1. monoclinic CsInBr2 in C2/c, monoclinic: DFT (r2SCAN) formation enthalpy -1.4 eV atom⁻¹
2. orthorhombic UReB4 in Pbam, orthorhombic, nonmagnetic calculation: DFT (r2SCAN) formation enthalpy -0.6 eV atom⁻¹
3. cubic V2O5 in I213, cubic: r2SCAN+U formation enthalpy -2.2 eV atom⁻¹ [measured: V2O5 (Pmmn): formation enthalpy -373 kcal/mol (298 K)]
4. trigonal Li3CrF6 in P-31m, trigonal: r2SCAN+U formation enthalpy -3.1 eV atom⁻¹
5. rhombohedral Co2Mn3O8 in R-3m, rhombohedral: DFT (r2SCAN) formation enthalpy -1.7 eV atom⁻¹
6. EuCrN3 in Pm-3m: DFT (PBE) formation enthalpy -0.4 eV atom⁻¹
7. tetragonal CaLaAu2Pb2 in P-4m2, tetragonal: DFT (r2SCAN) formation enthalpy -0.8 eV atom⁻¹
8. Zr5Mn5Si5H3 in Pmmn: DFT (r2SCAN) formation enthalpy -0.7 eV atom⁻¹
9. AgBiS2 in Fd-3m: DFT (PBEsol) formation enthalpy -0.3 eV atom⁻¹ [measured: AgBiS2 (phase not stated): formation enthalpy -118.6 kJ/mol (298 K, EMF)]
10. orthorhombic NaBaLaTe3 in Cmcm, orthorhombic: DFT (PBE) formation enthalpy -1.4 eV atom⁻¹
11. GdMgCu2 in Fm-3m: DFT (r2SCAN) formation enthalpy -0.1 eV atom⁻¹
12. tetragonal ThNiP in P4/nmm, tetragonal: DFT (r2SCAN) formation enthalpy -1.0 eV atom⁻¹
13. cubic Rh3Sb in Pm-3m, cubic: DFT (r2SCAN) formation enthalpy -0.3 eV atom⁻¹
14. O3-NaCrO2 in R-3m, rhombohedral: r2SCAN+rVV10 formation enthalpy -2.3 eV atom⁻¹ [measured: formation enthalpy -876.5 kJ/mol (hexagonal, 298 K)]
15. rhombohedral NiPd in R-3m, rhombohedral: DFT (r2SCAN) formation enthalpy 0.0 eV atom⁻¹
16. LuSn2NbO6 in R3m: DFT (r2SCAN) formation enthalpy -2.5 eV atom⁻¹
17. NaO2 in P21/c: DFT (r2SCAN) formation enthalpy -0.9 eV atom⁻¹ [measured: NaO2 (Fm-3m): formation enthalpy -259 kJ/mol, or -0.8948 eV/atom (298 K)]
18. tetragonal Sc2Ir2In in P4/mbm, tetragonal: DFT (r2SCAN) formation enthalpy -0.8 eV atom⁻¹
19. tetragonal CuAlSnS4 in I-4, tetragonal: DFT (r2SCAN) formation enthalpy -0.7 eV atom⁻¹
20. orthorhombic Tl5CrCl8 in Cmmm, orthorhombic: r2SCAN+U+rVV10 formation enthalpy -1.2 eV atom⁻¹
21. tetragonal NaSr2LaTi4O12 in P-42m, tetragonal: r2SCANh formation enthalpy -3.4 eV atom⁻¹
22. trigonal K3NaCr2O8: DFT (r2SCAN) formation enthalpy -2.1 eV atom⁻¹
23. cubic Fe2AlGe in Fm-3m, cubic: DFT (r2SCAN) formation enthalpy 0.0 eV atom⁻¹
24. tetragonal LaAsO4 in I41/amd, tetragonal: DFT (r2SCAN) formation enthalpy -2.6 eV atom⁻¹ [measured: LaAsO4 (P21/c): formation enthalpy -1556.9 kJ/mol (298 K)]